First-principles data

Task: estimate the r2SCAN result for merwinite (tricalcium magnesium disilicate).
Answer: ρ_calc 3.33 g cm⁻³, energy relative to the most stable decomposition products 17 meV per atom and cohesion energy 6.11 eV/atom
In the lab, it shows a density of 3.33 g/cm³ (merwinite).

Task: estimate the r²SCAN+rVV10 result for Ca2Si5N8 in Cc.
Answer: ρ_calc 3.08 g cm⁻³, energy relative to the most stable decomposition products -32 meV per atom and cohesion energy 5.92 eV/atom

Task: estimate the r2SCAN result for Cr2IrAl2B2 in Cmmm.
Answer: ρ_calc 8.42 g cm⁻³, energy relative to the most stable decomposition products 24 meV per atom, cohesion energy 5.40 eV/atom and total DOS at the Fermi energy 0.27 per eV per atom

Q: What does r²SCAN+rVV10 give for As2TeS2 in C2/m?
A: The ρ_calc is 4.60 g cm⁻³, the energy relative to the most stable decomposition products is 48 meV per atom and the cohesion energy is 3.04 eV/atom.